Calculated properties

Within MACE-MPA-0 (machine-learned potential), Cu substituting for Mg in MgCdSnSiO6 in R3 (1 in 4) is found to have a substitution energy of 5.05 eV.
Se_Cl in Rb2MoAgCl6 in Fm-3m (1 of 18 replaced) was studied in PET-OMat-S+D3(BJ) (machine-learned potential), where its substitution energy equals 2.05 eV.